1. clean Cu(111) surface, C atom (in C5H5; bonded to H and 2 C, and to Cu of the surface; one of 5 alike) of reacted LaCp3 (split into C10H10La (on Cu) and C5H5 (on Cu)), 1.14 nm⁻² coverage: PBEsol ΔSCF on r2SCAN+rVV10 geometries (remark: not checked against measurements; other products may be lower) core-level C 1s binding-energy shift (relative to C bonded to H, 2 C and La in gaseous LaCp3, after adding the adsorbate-free surface's work function) -0.49 eV
2. OH-covered 4H-SiC (0001) face (one OH per topmost silicon atom), C atom (in C6H18N3Ti; bonded to 3 H and N; one of 6 alike) of the adsorbed product of the step O-H* + Ti(NMe2)4 → O-Ti(NMe2)3* + HNMe2, 1.02 nm⁻² coverage: HSE06 ΔSCF on r2SCAN+rVV10 geometries (remark: not checked against measurements; an idealized termination; the product may have lower forms) C 1s binding energy shift with respect to C bonded to 3 H and N in gaseous tetrakis(dimethylamido)titanium, average of 8 such atoms -0.36 eV
3. hydroxylated m-HfO2(-111) termination (per nm²: 2.3 terminal OH, 2.3 μ-OH, 2.3 H2O), C atom (in C2H7N, which has no bond to the surface; bonded to 3 H and N; one of 2 alike) of reacted Hf(NMe2)4 (split into C6H19HfN3 (with H from the slab, on Hf and O) and C2H7N (with H from the slab, with no bond to the surface)), 0.76 nm⁻² coverage: r2SCAN ΔSCF on r2SCAN+rVV10 geometries (remark: not checked against measurements; other products may be lower) core-level shift of C 1s, referenced to C bonded to 3 H and N in isolated Hf(NMe2)4, mean of 8 such atoms 0.31 eV, ΔEIS(C 1s) relative to C bonded to 3 H and N in gaseous Hf(NMe2)4, averaged over 8 such atoms 1.03 eV, final-state relaxation contribution to the C 1s BE shift with respect to C bonded to 3 H and N in the gas-phase tetrakis(dimethylamido)hafnium molecule, averaged over 8 such atoms -0.72 eV
4. clean AlN(10-10), C atom (bonded to H and 2 C) of intact adsorbed hexafluoroacetylacetone (enol), 1.08 nm⁻² coverage: HSE06 ΔSCF on r2SCAN+rVV10 geometries (remark: not checked against measurements; at best metastable, as a reacted form is lower) C 1s CLS (ref. C bonded to H and 2 C in Hhfac gas) -2.15 eV
5. (101)-oriented α-cristobalite SiO2 with surface concentrations of 2.4 × 10¹⁴ OSi(CH3)3/cm² and 2.4 × 10¹⁴ OH/cm², C atom (in a molecule with no bond to the surface; bonded to 3 H and Hf) of intact adsorbed Hf(MeCp)2Me(OMe), 0.61 nm⁻² coverage: PBEsol ΔSCF on r2SCAN+rVV10 geometries (remark: not checked against measurements; one of several forms of this termination) core-level C 1s binding-energy shift (relative to C bonded to 3 H and Hf in gaseous Hf(MeCp)2Me(OMe)) -0.74 eV
6. bare TiO2 anatase (101) surface, C atom (bonded to 3 H and N; one of 6 alike) of intact adsorbed SiH(NMe2)3, 0.86 nm⁻² coverage: r2SCAN ΔSCF on r2SCAN+rVV10 geometries (remark: not checked against measurements; at best metastable, as a reacted form is lower) C 1s core-level shift relative to C bonded to 3 H and N in gas-phase SiH(NMe2)3 -0.28 eV, ΔBE_initial(C 1s) vs. C bonded to 3 H and N in SiH(NMe2)3(g) 1.08 eV, relaxation contribution to the C 1s BE shift relative to C bonded to 3 H and N in the free SiH(NMe2)3 molecule -1.36 eV
7. hydroxyl-covered (0001) face of alpha-Al2O3 bearing 15.3 bridged OH groups per square nanometre, C atom (bonded to 3 H and N; one of 6 alike) of intact adsorbed In(NMe2)3, 0.73 nm⁻² coverage: HSE06 ΔSCF on r2SCAN+rVV10 geometries (remark: not checked against measurements) core-level C 1s binding-energy shift (relative to C bonded to 3 H and N in gaseous In(NMe2)3) -0.98 eV
8. Ru(0001) slab with H adatoms in threefold fcc sites at full monolayer coverage, C atom (in C9H24NO3Si, which has no bond to the surface; bonded to 3 H and C; one of 3 alike) of reacted (3-aminopropyl)triethoxysilane (turned into C9H24NO3Si (with H from the slab, with no bond to the surface)), 0.63 nm⁻² coverage: PBEsol ΔSCF on r2SCAN+rVV10 geometries (remark: not checked against measurements; other products may be lower; the hole is probably overscreened in this small cell) core-level C 1s binding-energy shift (relative to C bonded to 3 H and C in gaseous APTES, after adding the adsorbate-free surface's work function) -0.10 eV